{"compound": "diamond-cubic germanium", "space_group": "#227", "system": "interstitial Zn atom (Zn(i)), neutral", "method": "DFT-HSE06", "remark": "from a small supercell, whose images affect the defect strongly", "zinc–germanium distance for the 4 closest germanium neighbors [Å]": 2.57, "spring constant along the Zn–Ge axis for each of the 4 nearest Ge atoms [eV/Å²]": 3.4, "Zn–Ge distance (5th to 10th nearest Ge atoms) [Å]": 2.87, "radial spring constant between zinc and the 5th to 10th closest germanium atoms [eV/Å²]": 1.5}